First-principles data

With r²SCAN, we obtain for indium(III) antimonide (space group F4̄3m) (under uniaxial tension along [111], all other stress components relaxed) an interatomic distance of the most elongated In-Sb neighbor pair at 0% strain in tension of 2.840 Å, an interatomic distance of the most elongated In-Sb neighbor pair at 1% strain in tension of 2.854 Å, an interatomic distance of the most elongated In-Sb neighbor pair at 2.5% strain in tension of 2.877 Å, an interatomic distance of the most elongated In-Sb neighbor pair at 5% strain in tension of 2.919 Å, an interatomic distance of the most elongated In-Sb neighbor pair at 7.5% strain in tension of 2.970 Å and an interatomic distance of the most elongated In-Sb neighbor pair at 10% strain in tension of 3.027 Å.